Simulation summary

Calculations on the reaction O-H* + Ru(dmbd)(CO)3 → O-Ru(CO)3(dmbd·H)* (Ru(dmbd)(CO)3 = tricarbonyl(2,3-dimethylbutadiene)ruthenium) on Si(100)-(2×1) with one Si–OH and one Si–H per dimer and all Si–OH sites along the same edge of the row (1.18 nm² supercell) with ωB97M-V//r2SCAN+rVV10 (remark: r2SCAN+rVV10 missed its lab check on barriers; the saddle may be that of another motion) yield an activation barrier from the adsorbed state of 1.55 eV and an energy of the transition state with respect to the separated reactants of 0.82 eV.
Calculations on the reaction Ru(tmm)(CO)3 → C7H5O3Ru* + H* (by C-H scission; Ru(tmm)(CO)3 = tricarbonyl(trimethylenemethane)ruthenium) at a full inhibitor layer of (tert-butyl)(dimethylamino)dimethylsilane (bound by SiMe2(tBu)(NMe2) → SiC8H20N* + ½ H2; 1.9 per nm²) on bare ruthenium(0001) (1.57 nm² supercell) with r2SCAN+rVV10 (remark: an unconfirmed saddle; the inhibitors move aside, over an unknown barrier) yield a transition-state C–H distance (reacting atoms) of 1.47 angstrom, a transition-state H–Ru distance (reacting atoms) of 1.68 angstrom and a transition-state C–Ru distance (reacting atoms) of 2.16 angstrom.
With transition-state theory on optB88-vdW//r2SCAN+rVV10, we obtain for bis(ethylcyclopentadienyl)ruthenium adsorbed on bare noncrystalline HfO2 (lateral cell area 1.19 nm², under 10 Pa of gas) (remark: not checked against measurements; crowded by its periodic images; one patch of a glass that a learned potential made) a log10 of the fractional coverage of physisorbed or chemisorbed intact molecules in equilibrium with the gas at 250 °C, not counting reactions of -0.3.
Calculations on the reaction Mo(PhEt)2 → Mo(PhEt)* + PhEt (Mo(PhEt)2 = bis(ethylbenzene)molybdenum) on (101) face of α-cristobalite (SiO2) bearing 4.9 silicon–hydrogen bonds per square nanometer (lateral cell area 1.63 nm², under 10 Pa of gas) with transition-state theory on HSE06-D3(BJ)//r2SCAN+rVV10 (remark: r2SCAN+rVV10 missed its lab check on sticking probabilities; a lower path may exist; from a constrained structure, not a true saddle; with estimated vibrations) yield a log10 of the site-normalized net reaction rate in s⁻¹ at 150 °C, with competing channels neglected of -22.2, a log10 of the site-normalized net reaction rate in s⁻¹ at 250 °C, with competing channels neglected of -18.1, a log10 of the site-normalized net reaction rate in s⁻¹ at 350 °C, with competing channels neglected of -15.2 and a log10 of the site-normalized net reaction rate in s⁻¹ at 450 °C, with competing channels neglected of -13.1.
With transition-state theory on optB88-vdW//r2SCAN+rVV10, we obtain for H2O adsorbed on a full inhibitor layer of acetylacetone (enol) (bound by Hacac + OH* → C5H7O2* + H2O; 3.6 per nm²) on amorphous Al2O3 with 7.2 OH/nm² (1.11 nm² supercell) (remark: r2SCAN+rVV10 missed its lab check on layers' densities and losses; one patch of a glass that a learned potential made; the slab has a lower form) a kB T² d ln k_des/dT for molecular desorption at 250 °C of 0.78 eV, a log10(k_des/s⁻¹) for molecular desorption at 150 °C of 6.9, a log10(k_des/s⁻¹) for molecular desorption at 250 °C of 8.7, a log10(k_des/s⁻¹) for molecular desorption at 350 °C of 9.9 and a log10(k_des/s⁻¹) for molecular desorption at 450 °C of 10.7.
With optB88-vdW//r2SCAN+rVV10, we obtain for the reaction CoCp(CO)2 → Co(CO)2* + C5H5* (CoCp(CO)2 = dicarbonyl(cyclopentadienyl)cobalt) at a full inhibitor layer of acetylacetone (enol) (bound by Hacac → C5H7O2* + ½ H2; 2.7 per nm²) on bare cobalt(0001) (1.47 nm² supercell) (remark: not checked against measurements; a higher saddle may lie on the way; an unconfirmed saddle; the inhibitors move aside, over an unknown barrier) an energy of the transition state with respect to the separated reactants of 1.84 eV, an activation barrier from the adsorbed state of 2.50 eV and an increase in TS energy caused by the inhibitor, relative to the uninhibited surface, each at its best site of 3.91 eV.
Calculations on (cyclopentadienyl)tris(dimethylamido)hafnium adsorbed on NH-functionalized TiN(111) with all sites of the next N plane taken by NH (0.93 nm² supercell) with RPBE//r2SCAN+rVV10 (remark: not checked against measurements) yield an adsorption energy of the intact molecule, negative when bound of 0.69 eV.
Calculations on the reaction Ru(EtCp)2 → C14H17Ru* + H* (by C-H scission, and then H2O leaves to the gas; Ru(EtCp)2 = bis(ethylcyclopentadienyl)ruthenium) at a full inhibitor layer of pyridine (bound by pyridine → pyridine*; 1.9 per nm²) on disordered RuO2 layer on Ru(0001), with 3.8 OH per nm² (a model of ruthenium's native oxide) (1.57 nm² supercell) with optB88-vdW//r2SCAN+rVV10 (remark: not checked against measurements; its electronic state is in doubt; one patch of a glass that a learned potential made; the reference layer relaxed to a lower form) yield an energy of the transition state with respect to the separated reactants of 0.03 eV, an activation barrier from the adsorbed state of 1.42 eV, an increase in TS energy caused by the inhibitor, relative to the uninhibited surface, each at its best site of 0.55 eV, a reaction energy to the adsorbed products, relative to the separated reactants of -0.51 eV and a ΔE, separated reactants → separated products of 0.16 eV.